Calculated properties

Formula  System  Functional  Remark  Binding energy Eb of the oxygen 1s level with respect to the vacuum level of the surface without adsorbates (calibrated to one measured line) [eV]  O 1s relative binding energy (substrate line set to zero) [eV]
OH-terminated α-cristobalite SiO2(101) bearing 4.9 single Si–OH groups per square nanometer  surface O atom (bonded to H and Si, and to P of the adsorbate; donating an H bond to O; level with the adsorbate-free surface's top heavy atom) beside intact adsorbed PF5, adsorbed at an areal density of 0.61/nm²  HSE06 ΔSCF on r2SCAN+rVV10 geometries  its lab check passed, but had no case like this; at best metastable, as a reacted form is lower  539.88  1.93